First-principles data

rev-vdW-DF2 run on Ir3Te4Se4 in P-1, neutral point defect Se_i, 33-atom simulation cell, with respect to the elemental phases (remark: doubtful: it includes the strain energy of another functional's geometry) finished: defect formation enthalpy ΔH_f = 3.84 eV
SevenNet-0 (machine-learned potential) run on ordered Sn0.75Ge0.25O2 in C2/m, neutral point defect V_Sn (site 2 of 2), 36-atom simulation cell, with respect to the elemental phases finished: defect formation enthalpy ΔH_f = 11.11 eV
MACE-MPA-0 (machine-learned potential) run on LaYH2O4 in Pm, neutral point defect H_i, 32-atom simulation cell, with respect to the elemental phases finished: defect formation enthalpy ΔH_f = 1.75 eV
MACE-MPA-0 (machine-learned potential) run on ordered Hf0.25Zr0.75O2 in P-4m2, neutral point defect Hf_Zr (site 1 of 2), 48-atom simulation cell, with respect to the elemental phases finished: defect formation enthalpy ΔH_f = -0.61 eV